| compound | space group | theory | result |
|---|---|---|---|
| Na$_{2}$Hf(BO$_{3}$)$_{2}$ | R-3 | r²SCAN | electric field gradient (EFG) V$_{zz}$ at sodium nuclei 0.33 ×10²¹ V/m²; EFG asymmetry (Na) 0.00; magnitude of the Na quadrupole coupling constant 0.826 MHz; highest Na NQR frequency 0.413 MHz; electric field gradient (EFG) V$_{zz}$ at hafnium nuclei -7.44 ×10²¹ V/m²; EFG asymmetry (Hf) 0.00 |
| intermetallic Sc$_{2}$Pd$_{2}$Au | C2/c | r²SCAN | electric field gradient (EFG) V$_{zz}$ at scandium nuclei -1.17 ×10²¹ V/m²; EFG asymmetry (Sc) 0.25; magnitude of the Sc quadrupole coupling constant 6.20 MHz; highest Sc NQR frequency 1.32 MHz; electric field gradient (EFG) V$_{zz}$ at palladium nuclei 12.6 ×10²¹ V/m²; EFG asymmetry (Pd) 0.59 |
| intermetallic Y$_{2}$ScAl$_{2}$ | P4/mbm | r²SCAN | electric field gradient (EFG) V$_{zz}$ at aluminum nuclei -0.76 ×10²¹ V/m²; EFG asymmetry (Al) 0.49; magnitude of the Al quadrupole coupling constant 2.70 MHz; highest Al NQR frequency 0.778 MHz |
| praseodymium tantalum oxide (Pr$_{3}$TaO$_{7}$) | Cmcm | r²SCAN | electric field gradient (EFG) V$_{zz}$ at tantalum nuclei 13.7 ×10²¹ V/m²; EFG asymmetry (Ta) 0.59; magnitude of the Ta quadrupole coupling constant 1051 MHz; highest Ta NQR frequency 217 MHz |
| intermetallic Ca$_{3}$Ag$_{3}$Ga | C2/m | r²SCAN | electric field gradient (EFG) V$_{zz}$ at gallium nuclei 5.29 ×10²¹ V/m²; EFG asymmetry (Ga) 0.08; magnitude of the Ga quadrupole coupling constant 21.9 MHz; highest Ga NQR frequency 10.9 MHz |
| Cu2InF8 | C2/m | r²SCAN | electric field gradient (EFG) V$_{zz}$ at copper nuclei -4.76 ×10²¹ V/m²; EFG asymmetry (Cu) 0.11; magnitude of the Cu quadrupole coupling constant 25.3 MHz; highest Cu NQR frequency 12.7 MHz; electric field gradient (EFG) V$_{zz}$ at indium nuclei 7.88 ×10²¹ V/m²; EFG asymmetry (In) 0.34 |
| intermetallic MoAgZn$_{2}$ | P4/mmm | r²SCAN | electric field gradient (EFG) V$_{zz}$ at zinc nuclei -2.82 ×10²¹ V/m²; EFG asymmetry (Zn) 0.00; magnitude of the Zn quadrupole coupling constant 8.33 MHz; highest Zn NQR frequency 2.50 MHz |
| sodium calcium lanthanum sulfide (NaCa$_{2}$LaS$_{4}$) | P2/m | r²SCAN | electric field gradient (EFG) V$_{zz}$ at sodium nuclei -0.051 ×10²¹ V/m²; EFG asymmetry (Na) 0.26; magnitude of the Na quadrupole coupling constant 0.129 MHz; highest Na NQR frequency 0.065 MHz; electric field gradient (EFG) V$_{zz}$ at lanthanum nuclei -6.63 ×10²¹ V/m²; EFG asymmetry (La) 0.06 |
| CaVSiO$_{5}$ | C2/c | r2SCAN+U | electric field gradient (EFG) V$_{zz}$ at calcium nuclei 4.94 ×10²¹ V/m²; EFG asymmetry (Ca) 0.15; magnitude of the Ca quadrupole coupling constant 4.87 MHz; highest Ca NQR frequency 1.04 MHz; electric field gradient (EFG) V$_{zz}$ at vanadium nuclei 2.88 ×10²¹ V/m²; EFG asymmetry (V) 0.96 |
| ilmenite-type calcium metastannate | - | r²SCAN | electric field gradient (EFG) V$_{zz}$ at calcium nuclei 0.80 ×10²¹ V/m²; EFG asymmetry (Ca) 0.00; magnitude of the Ca quadrupole coupling constant 0.788 MHz; highest Ca NQR frequency 0.169 MHz; electric field gradient (EFG) V$_{zz}$ at tin nuclei 3.14 ×10²¹ V/m²; EFG asymmetry (Sn) 0.00 |
| Y$_{3}$IrPdAgIn$_{3}$ | P-6 | r²SCAN | electric field gradient (EFG) V$_{zz}$ at silver nuclei 4.31 ×10²¹ V/m²; EFG asymmetry (Ag) 0.00; electric field gradient (EFG) V$_{zz}$ at indium nuclei -10.4 ×10²¹ V/m²; EFG asymmetry (In) 0.38; magnitude of the In quadrupole coupling constant 194 MHz; highest In NQR frequency 32.0 MHz |
| strontium chromium nitride (Sr$_{2}$CrN$_{3}$) | P-1 | r²SCAN | electric field gradient (EFG) V$_{zz}$ at chromium nuclei 4.87 ×10²¹ V/m²; EFG asymmetry (Cr) 0.92; magnitude of the Cr quadrupole coupling constant 17.7 MHz; highest Cr NQR frequency 10.0 MHz |
| intermetallic YHfFe$_{10}$ | Pmmm | r²SCAN | electric field gradient (EFG) V$_{zz}$ at yttrium nuclei 7.26 ×10²¹ V/m²; EFG asymmetry (Y) 0.01; electric field gradient (EFG) V$_{zz}$ at hafnium nuclei 25.9 ×10²¹ V/m²; EFG asymmetry (Hf) 0.11; magnitude of the Hf quadrupole coupling constant 2114 MHz; highest Hf NQR frequency 452 MHz |
| FePS | Pmn2$_{1}$ | r²SCAN | electric field gradient (EFG) V$_{zz}$ at iron nuclei -9.10 ×10²¹ V/m²; EFG asymmetry (Fe) 0.59; electric field gradient (EFG) V$_{zz}$ at phosphorus nuclei 9.11 ×10²¹ V/m²; EFG asymmetry (P) 0.86; electric field gradient (EFG) V$_{zz}$ at sulfur nuclei 8.06 ×10²¹ V/m²; EFG asymmetry (S) 0.02 |
| C$_{14}$H$_{16}$CuN$_{6}$S$_{2}$ | Cmc2$_{1}$ | r2SCAN+rVV10 | electric field gradient (EFG) V$_{zz}$ at copper nuclei -9.01 ×10²¹ V/m²; EFG asymmetry (Cu) 0.15; magnitude of the Cu quadrupole coupling constant 47.9 MHz; highest Cu NQR frequency 24.1 MHz |
| strontium nickel germanide (SrNi$_{5}$Ge$_{3}$) | Cmcm | r²SCAN | electric field gradient (EFG) V$_{zz}$ at strontium nuclei 1.46 ×10²¹ V/m²; EFG asymmetry (Sr) 0.06; magnitude of the Sr quadrupole coupling constant 10.8 MHz; highest Sr NQR frequency 1.80 MHz |
| intermetallic TaNb$_{6}$Mo$_{2}$ | C2/m | r²SCAN | electric field gradient (EFG) V$_{zz}$ at tantalum nuclei -5.07 ×10²¹ V/m²; EFG asymmetry (Ta) 0.39; magnitude of the Ta quadrupole coupling constant 389 MHz; highest Ta NQR frequency 82.0 MHz; electric field gradient (EFG) V$_{zz}$ at molybdenum nuclei -1.19 ×10²¹ V/m²; EFG asymmetry (Mo) 0.61 |
| La6CBi2N | Fm-3m | r2SCAN+rVV10 | electric field gradient (EFG) V$_{zz}$ at lanthanum nuclei -35.6 ×10²¹ V/m²; EFG asymmetry (La) 0.00; magnitude of the La quadrupole coupling constant 178 MHz; highest La NQR frequency 38.0 MHz; electric field gradient (EFG) V$_{zz}$ at carbon nuclei 0.00 ×10²¹ V/m²; electric field gradient (EFG) V$_{zz}$ at bismuth nuclei 0.00 ×10²¹ V/m² |
| strontium copper manganese sulfide (SrCuMnS$_{3}$) | P2$_{1}$/m | r²SCAN | electric field gradient (EFG) V$_{zz}$ at strontium nuclei 1.75 ×10²¹ V/m²; EFG asymmetry (Sr) 0.90; magnitude of the Sr quadrupole coupling constant 12.9 MHz; highest Sr NQR frequency 2.00 MHz; electric field gradient (EFG) V$_{zz}$ at copper nuclei 1.63 ×10²¹ V/m²; EFG asymmetry (Cu) 0.72 |
| Cd$_{4}$GeSe$_{6}$ | Cc | r2SCAN+rVV10 | electric field gradient (EFG) V$_{zz}$ at germanium nuclei -1.67 ×10²¹ V/m²; EFG asymmetry (Ge) 0.99; magnitude of the Ge quadrupole coupling constant 7.90 MHz; highest Ge NQR frequency 1.21 MHz |
| C$_{3}$H$_{9}$Li$_{2}$NO$_{7}$S | P-1 | r2SCAN+rVV10 | electric field gradient (EFG) V$_{zz}$ at nitrogen nuclei 1.83 ×10²¹ V/m²; EFG asymmetry (N) 0.22; magnitude of the N quadrupole coupling constant 0.907 MHz; highest N NQR frequency 0.730 MHz; electric field gradient (EFG) V$_{zz}$ at sulfur nuclei -1.71 ×10²¹ V/m²; EFG asymmetry (S) 0.42 |
| Fe9Ge | C2/m | r²SCAN | electric field gradient (EFG) V$_{zz}$ at germanium nuclei 1.03 ×10²¹ V/m²; EFG asymmetry (Ge) 0.84; magnitude of the Ge quadrupole coupling constant 4.87 MHz; highest Ge NQR frequency 0.762 MHz |
| Ba6Rh2Te | P-31m | r²SCAN | electric field gradient (EFG) V$_{zz}$ at barium nuclei -9.26 ×10²¹ V/m²; EFG asymmetry (Ba) 0.84; magnitude of the Ba quadrupole coupling constant 52.8 MHz; highest Ba NQR frequency 29.4 MHz; electric field gradient (EFG) V$_{zz}$ at rhodium nuclei -3.08 ×10²¹ V/m²; EFG asymmetry (Rh) 0.00 |
| intermetallic NbNi$_{3}$Au$_{2}$ | Cmmm | r²SCAN | electric field gradient (EFG) V$_{zz}$ at niobium nuclei 2.12 ×10²¹ V/m²; EFG asymmetry (Nb) 0.35; magnitude of the Nb quadrupole coupling constant 16.4 MHz; highest Nb NQR frequency 2.71 MHz |